An O atom (bonded to 2 In and 1 Zn; to 2 In and 2 Zn without the defect; 2.75 Å from the defect) at an O vacancy holding one H (charge +1; as H on metal; the missing O was bonded to 1 In, 1 Ga and 2 Zn; nearest metals Ga at 1.9 Å, Zn at 2.3 Å, Zn at 2.4 Å, In at 2.5 Å and Zn at 3.2 Å) in InGaZnO₄ in the amorphous phase was studied in r2SCAN (remark: such values missed their lab check; a learned potential made the glass), where its ¹⁷O QCC (C_Q) equals 4.87 MHz and its quadrupole asymmetry parameter η equals 0.24.